Calculated properties

[DFT-HSE06] HfO2 (Pca2_1, No. 29), cerium incorporated on the hafnium sublattice (Ce(Hf)) (remark: this charge state isn't settled): closest cerium–oxygen distance, charge state -2 = 2.23 Å, Ce off-site displacement, q = -2 = 0.11 Å
[r²SCAN+rVV10] atomic H adsorbed on bare cubic TaN(100), distorted, coverage of 0.65 nm⁻² (remark: distant slab atoms move, so it may depend on the cell's size; the thin slab distorts; the surface is metastable, as it has a lower form): minimum H-Ta distance between adsorbate H and surface Ta = 1.79 Å
[DFT-r2SCAN] amorphous In-Ga-Zn-O (In:Ga:Zn = 1:1:4), O atom (bonded to 1 In and 3 Zn at 1.96 to 2.24 Å), melt-quench model no. 3, without defects (remark: such values missed their lab check; a learned potential made the glass): electric quadrupole coupling constant C_Q of the O-17 nucleus = -2.16 MHz, electric field gradient asymmetry parameter = 0.38
[optB88-vdW//rev-vdW-DF2] the reaction SiCl3* → SiCl2* + Cl* on Ni(111) (remark: the same calculation in rev-vdW-DF2 missed its lab check): transition-state energy relative to the adsorbed reactant = 0.04 eV
[ωB97M-V//r²SCAN+rVV10] trisilylamine adsorbed on bare amorphous InGaZnO4, coverage 0.86 per nm², reacted: split into Si3NH8 (on O and Zn) and H (on Ga), 1 Si-H bond opened (remark: not checked against measurements; one small patch, and a learned potential made the glass; other products may be lower): energy of reactive adsorption from the gas phase, negative for exothermic adsorption = -3.06 eV
[ωB97M-V//r²SCAN+rVV10] hydroxylated β-Ga2O3(010), with 5.8 terminal OH and 5.8 bridging OH per nm², reaction O-H* + TiCl4 → O-TiCl3* + HCl (first ligand exchange), 1.37 nm² cell (remark: r2SCAN+rVV10 missed its lab check on barriers; other bonds change too): activation barrier from an intermediate = 0.82 eV, ΔE‡ measured from the infinitely separated reactants = -1.44 eV, reverse activation barrier with an intermediate as starting state = 0.75 eV, max(Ej − Ei) over all states i and later states j of the reaction path, including the desorbed state = 1.11 eV
[transition-state theory on ωB97M(2)//PBE0-D3(BJ)] the gas-phase reaction Ru(Me-amd)3 + H2O → Ru(OH)(Me-amd)2 + HMe-amd, Me-amd: N,N'-dimethylacetamidinato (remark: not checked against measurements; the saddle lies below the separated products; the barrier from the reactants' complex may be much higher): base-10 logarithm of the per-molecule reaction rate in s⁻¹ at 200 °C and p(co-reactant) = 100 Pa = -2.7, base-10 logarithm of the per-molecule reaction rate in s⁻¹ at 300 °C and p(co-reactant) = 100 Pa = -0.6, base-10 logarithm of the per-molecule reaction rate in s⁻¹ at 400 °C and p(co-reactant) = 100 Pa = -0.1
[rev-vdW-DF2] reaction cyclo[CH(SiCl2)CHCHCHCH]* → cyclo[CH(SiCl)CHCHCHCH]* + Cl* on Si-terminated ZrSi2(021) (axes c < a < b) (remark: not checked against measurements): reaction energy with each species adsorbed separately = -0.63 eV
[DFT-HSE06] interstitial H in amorphous In-Ga oxide (In:Ga = 2:1), 180-atom sample no. 7 (remark: a learned potential made the glass; not checked against measurements; the RPA puts such levels lower in energy): thermodynamic transition level (+1/-1) below EC (most favorable site per charge state, only hydride configurations at q = -1) = -1.16 eV, EC − ε(+1/-1) with each charge state at its lowest-energy site = -1.05 eV
[scalar-relativistic LDA] two-atom system of uncharged In and Ta in free space, CM-frame energies, classical scattering off the repulsive wall of the lowest electronic state found (remark: not checked against measurements): diffusion cross section at 100 eV = 5.39 Å², diffusion cross section at 300 eV = 3.48 Å², diffusion cross section at 1000 eV = 2.02 Å², diffusion cross section at 3000 eV = 1.14 Å²
[transition-state theory on r²SCAN+rVV10] clean (0001) facet of Ru, tetrakis(dimethylamido)hafnium adsorbed on a full inhibitor layer of hexamethyldisilazane (bound by SiMe3(NHSiMe3) → Si2C6H18N* + ½ H2; 1.9 per nm²), in-plane cell area 1.57 nm², pressure of the gas 10 Pa (remark: not checked against measurements; with estimated vibrations): log10 of the equilibrium fractional coverage of the molecular (non-dissociated) precursor state at 250 °C, ignoring its reactions = -9.3
[B2GP-PLYP-D3(BJ)//ωB97X-D3(BJ)] the gas-phase dissociative electron attachment e⁻ + InMe(OH2) → In(OH2)⁻ (as loosely held pieces) + CH3 (remark: not checked against measurements): 0 K thermochemical threshold energy = 1.83 eV